Simulation summary

- Si0.5Ge0.5 contacted by amorphous Ti0.50(Si,Ge)0.50 (sample 3) with B in place of Ge at site 3 of plane 4 (neighboring atoms: 3 Ge, 1 Si): HSE06 (our DFT code, unrelaxed) segregation energy from the bulk -0.27 eV, shift of the electron barrier 0.740 eV
- HF reaction at (HO)2Si in the hydrogen-capped cyclic Si2O2 cluster: CCSD(T) (PySCF, jul-cc-pV(D+d)Z) reaction energy -1.528 eV
- sample 7 of the interface between amorphous Ti0.50(Si,Ge)0.50 and the underlying Si0.5Ge0.5 with Sb-for-Ge substitution in the film (site 3, adjacent to 1 Ti and 3 Si): HSE06+SOC segregation energy from the bulk -1.07 eV, shift of the electron barrier -0.069 eV
- O-to-O hop of magnesium past substitutional Sn on the Si⁴⁺ site in model B of the Si(110)–SiO2 interface (Si–O–Si bond angles 138° and 142° around site 20): r²SCAN (VASP, relaxed, force limit: 0.01) formation energy relative to the atom in crystalline Si -6.07 eV
- Cu Σ5(210) grain boundary with substitutional S at the tight site in a 2-fold supercell: r2SCAN segregation energy per defect -1.10 eV, boundary energy 0.39 J/m², excess volume 0.839 Å
- B for Si in plane 2 (site 4, with 1 Ti and 4 Si as neighbours) at a contact of amorphous Ti0.50Si0.50 on Si, sample 7: a tunnelling model on HSE06+SOC log10 of the contact resistivity in Ω cm² -8.85
- O2 on Zr(0001), with oxygen at 1/2 ML: BEEF-vdW (VASP) O2 dissociation barrier 0.00 eV, O2 dissociative adsorption energy -10.46 eV, work function before O2 arrives 4.38 eV
- interstitial P in the amorphous film of an a-Ti0.50(Si,Ge)0.50/Si0.5Ge0.5 contact (site 1, 1 Ti, 2 Ge and 4 Si neighbors, sample 14): r²SCAN (our DFT code, on VASP's structure) segregation energy from the bulk 1.01 eV, shift of the electron barrier 0.02 eV
- O jump along the O–Si(4+)–O linkage around site 16 (∠Si–O–Si = 143° and 152°) in Si(001)–SiO2 interface model B strained by +2.0% and carrying a charge of +1: r²SCAN (VASP, relaxed, arrangements: 5, cutoff ev: 600, force limit: 0.015) energy change in the hop 0.170 eV
- a Σ19(116) grain boundary in Mo with C in hole 3 and S for its roomy atom and O for its tight atom: PET-MAD (a learned potential) segregation energy per defect -1.30 eV, boundary energy -0.16 J/m², excess volume 1.15 Å
- Σ7 twist interface between two Ru(0001) grains: r²SCAN (CP2K, on a learned potential's structure, transmission mesh ang: 130) specific resistance 0.541 fΩ m²
- Σ9(221) Cu GB co-doped with C at interstitial positions 1 and 3 and with O and S replacing Cu at the loose and tight sites, respectively: r²SCAN (our DFT code, on a learned potential's structure, coarse mesh) segregation energy per defect -0.62 eV, boundary energy -1.22 J/m²
- a Σ13(510) grain boundary in Mo with its roomy atom taken out and its tight atom taken out: r²SCAN (our DFT code, on a learned potential's structure, mesh ang: 45) segregation energy per defect -3.06 eV, boundary energy 2.009 J/m²
- Σ19(331) CSL boundary in Cu with O solute in interstitial void 1: r²SCAN (our DFT code, on a learned potential's structure) specific resistance 0.771 fΩ m²
- P-doped a-Ti0.50Si0.50/Si contact (wide sample 4, dopant on Si site 6 in plane 1, coordination: 4 Ti + 3 Si): r²SCAN (VASP, relaxed, k points: 3) segregation energy from the bulk -0.84 eV, shift of the electron barrier -0.008 eV, volume added by the dopant 1.39 Å³
- C diffusing via the O-Si⁴⁺-O path in a-SiO2 strained by +0.2% (model B, site 100, Si-O-Si bond angles of 140° and 138°): HSE06 (VASP, on relaxed structures, arrangements: 3, test path: True) migration barrier 3.07 eV
- As migration along Si³⁺–O–Si⁴⁺ in a-SiO2 with an O vacancy under -0.1% strain (across bridge 1, Si–O–Si angle 115°): HSE06 formation energy relative to the atom in crystalline Si 2.47 eV, energy change in the hop 0.350 eV, migration barrier 1.28 eV
- second structure of the Σ = 5 (310) boundary in copper with C occupying interstice 1 and S replacing the tightly packed Cu atom: PET-MAD (a learned potential) segregation energy per defect -0.46 eV, boundary energy 0.55 J/m², excess volume 1.11 Å
- Σ13(510) boundary in tungsten decorated with phosphorus at interstitial void 3: HSE06 (VASP, on a learned potential's structure, coarse mesh) segregation energy per defect -2.27 eV, boundary energy 1.33 J/m²
- Ir Σ3(112) GB with interstitial S at site 1: LDA (CP2K, unrelaxed, basis: double-ζ polarised, transmission mesh ang: 130) specific resistance 0.647 fΩ m²
- insertion reaction of GaCl with the H3Si–SiH3 σ bond: CCSD(T) at the basis limit insertion barrier 182.38 kJ/mol, reaction energy -16.60 kJ/mol, singlet-triplet gap of the attacker 354.45 kJ/mol
- (10-12) ruthenium grain boundary containing an interstitial oxygen impurity in cavity 2: r²SCAN (CP2K, on a learned potential's structure, mesh ang: 28, transmission mesh ang: 130) specific resistance 0.73 fΩ m²
- Ir Σ5(210) grain boundary with P at interstitial site 1: r²SCAN (VASP, on a learned potential's structure, cutoff ev: 450, mesh ang: 32) segregation energy per defect -2.55 eV
- surface oxygen on a monolayer Mo film on W(110) after 13.7 × 10⁻⁶ Torr·s of O2 at 350 K: kinetic Monte Carlo on r²SCAN (VASP) oxygen coverage 0.30 ML